When the second transition state in the aqueous cleavage of the Si-Cl bond of Si(OSiH3)2(OH)-Cl (a cluster model of SiO2 with leftover Cl) by F⁻ (3 further explicit waters, etchant at 1 mol/L, associative path; at this point: Si-Cl breaks) is calculated with ωB97M-V/SMD//B3LYP-D4, the Si-Cl Wiberg bond order (bond to the leaving group) is 0.38, the intrinsic atomic orbital charge on the central Si is 1.86 e and the intrinsic atomic orbital charge on the leaving Cl is -0.69 e.
We ran ωB97M-V/SMD//B3LYP-D4 on the second transition state in the aqueous cleavage of the Si-Cl bond of SiCl2(OH)-Cl by HF2⁻ (3 further explicit waters, etchant at 1 mol/L, associative path; at this point: Si-Cl breaks) and found that its Si-Cl Wiberg bond order (bond to the leaving group) is 0.32, its intrinsic atomic orbital charge on the central Si is 1.55 e and its intrinsic atomic orbital charge on the leaving Cl is -0.66 e.
We ran ωB97M-V/SMD//B3LYP-D4 on the transition state in the aqueous cleavage of the Si-Cl bond of Si(OSiH3)(OH)2-Cl (a cluster model of SiO2 with leftover Cl) by water (3 further explicit waters, in pure water, direct path with no adduct; at this point: Si-O forms, Si-Cl breaks and H transfer) and found that its Si-Cl Wiberg bond order (bond to the leaving group) is 0.71, its intrinsic atomic orbital charge on the central Si is 1.77 e, its intrinsic atomic orbital charge on the leaving Cl is -0.45 e and its Si-O Wiberg bond order (forming bond) is 0.17.
We ran ωB97M-V/SMD//B3LYP-D4 on the second transition state in the aqueous cleavage of the Si-Cl bond of Si(SiH3)3-Cl (a cluster model of silicon after a halogen's etch) by acid hydrolysis with H3O⁺ (3 further explicit waters, etchant at 1 mol/L, associative path; at this point: Si-Cl breaks and H transfer) and found that its Si-Cl Wiberg bond order (bond to the leaving group) is 0.12, its intrinsic atomic orbital charge on the central Si is 0.38 e and its intrinsic atomic orbital charge on the leaving Cl is -0.67 e.
When the intermediate in the aqueous cleavage of the Si-Cl bond of Si(OH)3-Cl by F⁻ (3 further explicit waters, etchant at 1 mol/L, associative path; at this point: adduct) is calculated with ωB97M-V/SMD//B3LYP-D4, the Si-Cl Wiberg bond order (bond to the leaving group) is 0.45, the intrinsic atomic orbital charge on the central Si is 1.84 e, the intrinsic atomic orbital charge on the leaving Cl is -0.65 e and the Si-F Wiberg bond order (new bond) is 0.48.